DFT results

GGA-PBEsol run on In6PBi2Sb3 (Cm), +1% uniaxial strain along [001] finished: cell volume per atom = 34.1 A^3/atom
mBEEF run on Pb3S4Se4W (R3m) finished: calculated minimum direct band gap = 0.554 eV
GGA-PBEsol run on Hg3STe3Zn (Pmm2) finished: reflectance (589 nm) = 37.87 %, optical constant n at 589 nm = 3.407, Im(ñ) at 589 nm = 1.585, optical constant n at 193 nm = 1.403, Im(ñ) at 193 nm = 2.224
LDA run on MgZnAl4O8 (Amm2) (remark: doubtful: it includes the strain energy of another functional's geometry) finished: formation energy per atom = -3.03 eV atom⁻¹
rev-vdW-DF2 run on AgAuBr4 (C2/m) finished: Im(ñ) at 193 nm = 1.514
PBEsol+DMFT run on Se2Ti (P63mc), -3% biaxial strain parallel to (0001) finished: maximum long-time d-shell magnetic moment in the paramagnetic phase = 0.083 μB, largest instantaneous d-shell magnetic moment = 1.490 μB, m*/m_band = 1.108
PBEsol+SOC run on O8U3 (Cmmm), initial structure: C222 (remark: doubtful) finished: magnetic moment per atom = 0.09 μB/atom
PET-MAD-S 1.6 (machine-learned potential) run on Pb5Se3Te4Zn2 (Imm2) finished: lowest optical phonon frequency at Γ (imaginary shown as negative) = -124.5 1/cm